DFT results

formula  space group  case  method  remark  result
cubic Am₄AsP₃  Pm3̄m  -  PBEsol  -  K0 81 GPa
trigonal Pt₂In₃  P3̄m1  tantalum substitutional on indium (6-fold site), 1/18 substitution  SCAN+rVV10  -  DOS within ~0.4 eV of EF 0.270 states/eV per atom
trigonal LaAu₂ZnGa₂  P3̄m1  -  PET-MAD-S 1.6 (machine-learned potential)  without LO-TO splitting  top zone-centre optical mode 180 1/cm
hexagonal Sc₆CuTeSe  P6̄  -  MACE-MPA-0 (machine-learned potential)  -  volume 21.0 Å³ per atom
smirnite (Bi₂TeO₅)  -  zirconium substitutional on bismuth (3-fold site), 1/8 substitution  LDA  doubtful: it includes the strain energy of another functional's geometry  substitution energy E_sub -5.32 eV
WRh  P4/mmm  -  PET-OMAD-S (machine-learned potential)  -  formation energy per atom -0.16 eV per atom
tetragonal Ti₂Pt₉Zn  P4/mmm  neutral vacant platinum site (site 1 of 4), relative to the pure elements, supercell of 24 atoms  PET-MAD-S 1.6 (machine-learned potential)  -  formation energy 1.64 eV
hexagonal Mg₃La₃Pd₂In (101̄0)  P6̄2m  13.0 Å thick layer  r²SCAN  -  average nearest-neighbour interatomic distance 2.885 Å; separation of the film's two opposite outermost atomic planes 12.05 Å; shortest nearest-neighbor distance 2.677 Å
MnCo2Ge  Fm-3m  Al substituting for Mn, 1 in 8  r²SCAN  doubtful: the average over energy may be far from the value at the Fermi level itself, and can even change the other way  spin polarization ratio near the Fermi energy 52.94 %
orthorhombic Hf₃TiZn  Cmcm  -  PET-MAD-S 1.6 (machine-learned potential)  -  K0 96 GPa
monoclinic Ga₆Te₄SeS  Cm  -  MACE-MPA-0+D3(BJ) (machine-learned potential)  -  formation energy per atom -0.39 eV per atom
monoclinic ScIn₂GaN₄ (0 1 0)  C2/m  8.0 Å thick layer  HLE16  -  electron work function 5.02 eV
Fe9Ge  C2/m  -  HSE06  -  DOS within ~0.2 eV of EF 0.426 states/eV per atom; spin polarization ratio near the Fermi energy -47.66 %; maximum local spin moment 2.967 μB
triclinic TiHf₂NbTe₈  P1  -  r²SCAN+rVV10  -  DOS within ~0.4 eV of EF 0.445 states/eV per atom
Sc2Se3  Fddd  (001) surface, 5.7 Å film  HSE06  -  CBM depth below vacuum 3.52 eV
CuCl4  C2/m  -  vdW-DF-cx  -  maximum local spin moment 0.000 μB
triclinic Ti₂Nb₈Ge₃Si₃  P1  neutral germanium-on-niobium antisite (site 2 of 4), relative to the pure elements, supercell of 32 atoms  OFR2  doubtful: it includes the strain energy of another functional's geometry  formation energy 1.92 eV
cubic NiAl₇  Fm3̄m  tin substitutional on aluminum (next to 12 Al), 1/28 substitution  HSE06  -  substitution energy E_sub 1.34 eV
tetragonal NbPd₈ (1 0 0)  I4/mmm  16.5 Å thick layer  TM  -  electron work function 4.75 eV
tetragonal HgMoNi₂  P4/mmm  -  r²SCAN  -  stiffness matrix element C33 212.9 GPa; stiffness matrix element C44 77.04 GPa; Poisson's ratio (Hill) 0.341; polycrystalline longitudinal sound velocity 4.631 km/s; speed of sound (shear waves, polycrystal) 2.276 km/s; elastic-constant Debye temperature TD 315.2 K
LaCu2InO4  P-3m1  -  r²SCAN  -  calculated maximum gap around the Fermi energy 0.686 eV; calculated energy separation between the highest filled and lowest empty states 0.686 eV
tetragonal TaPd (1 0 0)  P4/nmm  8.2 Å thick layer  r²SCAN+SOC  -  surface formation energy 2.71 J/m²
cubic ZnIn₂  Fm3̄m  thallium substitutional on indium, 1/16 substitution  MACE-MPA-0 (machine-learned potential)  -  substitution energy E_sub 0.17 eV
enargite-type copper selenophosphate  -  carbon substitutional on phosphorus, 1/4 substitution  PBEsol  -  calculated energy separation between the highest filled and lowest empty states 0.000 eV